We ran harmonic transition-state theory on RPBE//rev-vdW-DF2 on the reaction Ni(PF3)4* → Ni(PF3)3* + PF3* on Ni-terminated δ-Ni2Si(100) (axes b < a < c) (remark: the barrier may be too low, as DFT didn't follow the whole path; no saddle, as the path falls straight to the products; a reactant or product has no intact minimum) and found that its log10 of the reaction probability per gas-surface collision at 300 °C is -16.6.
When AlMe3 adsorbed on bare tetragonal SrTiO3(001), TiO2-ended (coverage 0.83 per nm², intact) is calculated with r2SCAN+rVV10 (remark: not checked against measurements; the real surface's reconstruction is left out; counts from the monomer, though the vapour can be largely dimers; at best metastable, as a reacted form is lower in r2SCAN+rVV10), the binding energy to the surface (negative if bound) is -2.46 eV.
When a single Ru adatom at a B step (with a triangular microfacet), with Mn in every third site of its edge, of Ru(0001) is calculated with RPBE (remark: the same calculation in r2SCAN+rVV10 missed its lab check on barriers; functionals disagree on its spin; the added element's arrangement is assumed), the E_d on the upper terrace (hop mechanism) is 0.695 eV, the migration barrier along the step bottom, by hopping is 0.667 eV, the energy barrier for an adatom at the upper step edge to descend by exchange with a step-edge atom is 0.264 eV and the Ehrlich–Schwoebel barrier for exchange (step-descent saddle energy minus terrace saddle energy) is -0.255 eV.
We ran ωB97M-V//ωB97X-D3(BJ) on the gas-phase electron-impact dissociative ionization Ge(OH) + e⁻ → Ge⁺ + OH + 2e⁻ (remark: not checked against measurements) and found that its thermochemical reaction threshold ΔE(0 K) is 11.86 eV.
When a pair made of a Si dopant on a Ga site and a Li dopant on a Ga site (Si_Ga–Li_Ga) in wurtzite gallium nitride (charge -1, Cs symmetry, local vibrational mode: the highest of 5 found about its light atoms, mainly a stretch of N-Si) is calculated with r²SCAN (remark: further local modes may be missing), the ²⁸Si→³⁰Si isotope shift of the harmonic frequency for the defect's Si atom is -6.6 cm^-1 and the isotopic shift in harmonic frequency on replacing ¹⁴N with ¹⁵N at a site 1.72 Å from the defect's Si is -20.7 cm^-1.
We ran HSE on an O atom (bonded to 1 H at 0.96 Å and 2 Hf at 2.09 to 2.11 Å; bonded to the added H; 0.3 Å into the monoclinic HfO2 from the interface) at interstitial H (charge +1; 0.4 Å into the amorphous SiO2 from the interface) in a stack of layer of (001)-oriented m-HfO2 with an amorphous SiO2 underlayer (remark: one small model of the interface) and found that its oxygen partial atomic charge (IAO scheme, ground state) is -0.73 e.
When an O atom (neighbours In at 2.03 Å (which has 6 O), In at 2.08 Å (6 O), Zn at 2.11 Å (5 O), In at 2.27 Å (6 O)) in amorphous In-Ga-Zn oxide (In:Ga:Zn = 5:1:3) (defect-free, quenched sample 2) is calculated with HSE06 ΔSCF on r2SCAN geometries (remark: not checked against measurements; a learned potential made the glass), the O 1s core-level binding energy shift relative to the O average in the defect-free film is 0.09 eV.
When a 2-atom Sn cluster on α-cristobalite SiO2(101) with 4.9 single silanols per nm² (lowest heaped or upright form) is calculated with r2SCAN+rVV10, the closest Sn···Sn contact within the cluster is 2.77 Å, the shortest bond length to surface H is 2.69 Å, the net atomic charge summed over the cluster, Bader method is 0.12 e, the cluster net spin magnetic moment from Hirshfeld analysis is 1.8 Bohr magnetons and the adhesion energy relative to the free cluster frozen in its supported geometry (positive = bound) is 0.49 eV.
When Ru(OH)2⁺ formation from gas-phase RuO(OH)2 (e⁻ + RuO(OH)2 → Ru(OH)2⁺ + O + 2e⁻) is calculated with r2SCAN-D4//ωB97X-D3(BJ) (remark: not checked against measurements; a ground state's spin is unsure), the thermochemical reaction threshold ΔE(0 K) is 13.58 eV.
We ran transition-state theory on ωB97M-V//r2SCAN+rVV10 on the reaction O-Hf(NMe2)3* → O-Hf(NMe2)(NMeCH2)* + HNMe2 (hydrogen transfer between ligands; following O-H* + Hf(NMe2)4 → O-Hf(NMe2)3* + HNMe2; the grafted Hf is bonded to two O of the surface) on hydroxylated monoclinic HfO2(-111) with 2.3 terminal and 2.3 bridging OH/nm² (1.31 nm² surface cell) (remark: not checked against measurements; the products lie above the transition state) and found that its log10 of the rate constant in s⁻¹ at 100 °C is -10.0, its log10 of the rate constant in s⁻¹ at 200 °C is -5.2, its log10 of the rate constant in s⁻¹ at 300 °C is -2.1 and its log10 of the rate constant in s⁻¹ at 400 °C is 0.1.
When the reaction Rh(acac)(cod)* → Rh(CH3C(O)CHC(CH2)O)(cod)* + H* on Rh(111) precovered with 10.2 Si per nm² (1.57 nm² cell, acac: acetylacetonate, cod: 1,5-cyclooctadiene) is calculated with optB88-vdW//rev-vdW-DF2 (remark: the same calculation in rev-vdW-DF2 missed its lab check on clean surfaces' barriers; the barrier may be far too high, as the path may not begin at the reactant's lowest pose; only an estimate, as no saddle converged; it binds differently on the clean surface), the transition-state destabilisation relative to the clean surface, both energies referenced to the gas (positive = less stable) is -0.15 eV.
When Mo((CH3)3CN)2(N(CH3)2)2 adsorbed on Mo(321) is calculated with rev-vdW-DF2 (remark: some starts fell apart, so it may be short-lived), the shortest Mo-Mo bond length at the adsorbate/surface interface is 2.53 Å, the shortest N-Mo distance (adsorbate N, surface Mo) is 2.04 Å, the r_max(C–C), adsorbate-internal bonds is 1.54 Å, the maximum Mo-N bond length within the adsorbate is 2.25 Å and the maximum C-N bond length within the adsorbate is 1.51 Å.
We ran ωB97M-V//ωB97X-D3(BJ) on the gas-phase dissociative electron attachment e⁻ + PMe2 → PMe⁻ + CH3 (remark: not checked against measurements) and found that its thermochemical reaction threshold ΔE(0 K) is 2.32 eV.
We ran RPBE on rescaled r2SCAN geometries on an isolated 0.67 nm thick (110) slab of tungsten [Im-3m] (d = 3 ML, current parallel to [1-1-1], T = 300 K) (remark: not checked against measurements) and found that its ballistic conductance per width G/W at -0.2 eV relative to the Fermi level is 13.4 G₀/nm, its ballistic conductance per width G/W at -0.1 eV relative to the Fermi level is 12.9 G₀/nm, its ballistic conductance per width G/W at +0.1 eV relative to the Fermi level is 11.8 G₀/nm and its ballistic conductance per width G/W at +0.2 eV relative to the Fermi level is 12.0 G₀/nm.
When an O atom (bonded to 1 In, 1 Ga and 2 Zn; 3.97 Å from the defect) at an O vacancy holding one H (charge +1; as H on metal; the missing O was bonded to 1 In, 1 Ga and 1 Zn; nearest metals Ga at 1.7 Å, Zn at 1.9 Å, In at 2.9 Å, Zn at 3.5 Å and Ga at 3.5 Å) in amorphous InGaZnO_x (In/Ga/Zn molar ratio 1/2/1) is calculated with LAK on r2SCAN geometries (remark: such values missed their lab check; a learned potential made the glass; includes a lasting rearrangement of the glass), the ¹⁷O quadrupole coupling constant (C_Q) is 2.49 MHz.
When the gas-phase reaction SiH2(CH3)2 → SiH2CH3 + CH3 is calculated with ωB97M(2)//PBE0-D3(BJ) (remark: not checked against measurements), the enthalpy change for the reaction at 298 K is 383.0 kJ/mol.
We ran ωB97X-D3(BJ) on gaseous Sc(NH2)3⁻ (doublet, anion of: triamidoscandium) (remark: the ion is at best metastable) and found that its distance from the scandium centre to a ligand nitrogen atom is 2.043 Å, its smallest N–Sc–N bond angle is 112 ° and its largest nitrogen–scandium–nitrogen bond angle is 113 °.
When an isolated system of one neutral technetium atom and one neutral cadmium atom (ΔE = E_pair − ΣE_atom, lowest electronic state identified) is calculated with scalar-relativistic CCSD(T) (remark: not checked against measurements), the interaction energy ΔE_int at 1.6 Å is 20.52 eV, the interaction energy ΔE_int at 1.8 Å is 9.279 eV, the interaction energy ΔE_int at 2 Å is 4.207 eV, the interaction energy ΔE_int at 2.2 Å is 1.699 eV, the interaction energy ΔE_int at 2.4 Å is 0.604 eV and the interaction energy ΔE_int at 2.6 Å is 0.199 eV.
When the fcc Rh(111)/Ti-terminated rocksalt TiN(111)/fcc Rh(111) heterostructure with a TiN thickness of 7 atomic planes (layers named in order from the bottom, domain matching 9:7:9 in surface cells, strain within 1.2%, close-packed rows offset in azimuth by 19° then 19° relative to the preceding layer, one lead twinned relative to the other) is calculated with PBEsol + Landauer transport (remark: the same calculation in r2SCAN missed its lab check on sharp joins of pure metals; an idealized interface), the RA product is 1.56 fΩ m², the mean reflection coefficient for electrons is 77.2 % and the Landauer conductance divided by cross-sectional area is 0.4966 ×10¹⁵ S/m².
We ran r²SCAN on an In atom (bonded to 5 O at 2.09 to 2.29 Å) in low-density non-crystalline InGaZnO4 (mass density 5.53 g/cm³) (pristine structure from quench run 1) (remark: such values missed their lab check, which had only other elements; a learned potential made the glass; the sign means little, as η is near 1) and found that its ¹¹⁵In C_Q is -261 MHz and its quadrupolar asymmetry is 0.98.
When RhBi3 [Pnma] (r2SCAN-relaxed structure, b < a < c) is calculated with LAK (remark: without dispersion, so weakly bound layers or chains may lie too far apart), the ballistic conductance per unit area across the (001) plane is 0.281 ×10¹⁵ S/m², the ballistic conductance per unit area across the (100) plane is 0.249 ×10¹⁵ S/m², the ballistic conductance per unit area across the (010) plane is 0.418 ×10¹⁵ S/m², the ballistic conductance per unit area across the (110) plane is 0.396 ×10¹⁵ S/m², the ballistic conductance per unit area across the (101) plane is 0.271 ×10¹⁵ S/m² and the ballistic conductance per unit area across the (011) plane is 0.402 ×10¹⁵ S/m².
When a pair made of a Li interstitial and a vacancy (Li_i–Vac_Si) in c-silicon (spin state with total moment 2 μB for defect charge -1 and 1 μB for defect charge -2) is calculated with r²SCAN (remark: the spin is unsure; one charge would lose its carrier to a band; such barriers missed their lab check, and real ones can be far lower), the classical electron trapping barrier from configuration-coordinate potential energy curves, defect charge -1 before capture is 0.04 eV, the Marcus-theory energy barrier to electron capture, initial charge -1 is 0.04 eV and the Marcus barrier height for hole trapping at the defect with charge -2 is 1.11 eV.
When gaseous Co(PF3)2⁻ (singlet, anion of: bis(trifluorophosphine)cobalt) is calculated with B2GP-PLYP-D3(BJ)//ωB97X-D3(BJ) (remark: a ground state's spin is unsure), the ΔE(singlet → triplet) excluding zero-point energy is -0.95 eV.
We ran rev-vdW-DF2 on solid Hf(C5H4Me)2Cl2 (molecular crystal, space group Pnma, 4 formula units per primitive cell) (remark: this method missed its lab check on differences between like compounds; probably too high, as the crystal has no thermal expansion or disorder) and found that its ΔS_subl (T = 298 K, P = 1 bar) is 219 J/(mol K).
When rutile TiO2 with 2 Al for Ti and 1 O vacancy in 16 formula units (lowest arrangement found, (001) film at 0% biaxial strain, space group Fmm2, the ideal rutile cell's axes a ≤ b) is calculated with LDA (remark: the same calculation in r2SCAN+rVV10 missed its lab check; functionals disagree on whether it's polar; the cell is polar, so this may be a frozen ferroelectric's response; r2SCAN+rVV10 missed a lab check of how strain shifts anatase's soft mode; undoped rutile TiO2 comes out much too soft), the ω_soft (E ∥ a) is 84 cm^-1, the frequency of the soft mode polarized along b is 84 cm^-1, the soft-mode frequency (E ∥ c) is 56 cm^-1, the soft-mode dielectric strength normalised to the sum over all polar phonons (E ∥ a) is 0.38, the proportion of the ionic dielectric response along b arising from the soft phonon is 0.38 and the soft-mode fraction of the ionic dielectric constant along c is 0.72.
We ran r2SCAN+rVV10 on one Cr atom on free-standing monolayer 1H-MoS2 with O in place of one S of the upper face (at its deepest site) and found that its nearest-neighbor Cr–Mo distance is 2.66 Å.
When the gas-phase dissociation AuBr2 → AuBr + Br is calculated with r2SCAN-D4//ωB97X-D3(BJ) (remark: not checked against measurements), the ΔE_diss(0 K) is 2.69 eV.
We ran a collision-limit estimate on CCSD(T)//PBE0-D3(BJ) on the gas-phase reaction CuCl(NH3) → CuCl + NH3 (remark: not checked against measurements) and found that its upper limit of log10 k∞ (k∞ in s⁻¹) at 200 °C is -3.6, its upper limit of log10 k∞ (k∞ in s⁻¹) at 300 °C is 0.0 and its upper limit of log10 k∞ (k∞ in s⁻¹) at 400 °C is 2.5.
We ran r²SCAN on a pair made of an Al vacancy defect and a C dopant on an Al site (Vac_Al–C_Al) in α-alumina (charge -2, atom: O with 1 C at 1.29 Å and 2 Al at 1.97 to 2.01 Å, 1.3 Å from the defect) and found that its net Bader charge on O in the ground state is -1.38 e and its O Bader charge variation ΔQ with respect to the perfect lattice is 0.29 e.
When gaseous PO2 (name: phosphorus dioxide) is calculated with ωB97M-V//ωB97X-D3(BJ), the energy change of the cation on relaxation from the neutral geometry is -0.89 eV and the energy change on structural relaxation of the anion after vertical electron attachment is -0.33 eV.
We ran ωB97M-V//ωB97X-D3(BJ) on anion dissociation (IrOI2⁻ → IrOI + I⁻, gas phase) (remark: not checked against measurements; a ground state's spin is unsure; spin-contaminated) and found that its reaction energy for dissociation at 0 K is 2.23 eV.
We ran ωB97M-V without VV10//ωB97X-D3(BJ) on gaseous SnMe(SiH3) (name: methyl(silyl)tin) and found that its electric dipole moment is 1.08 D.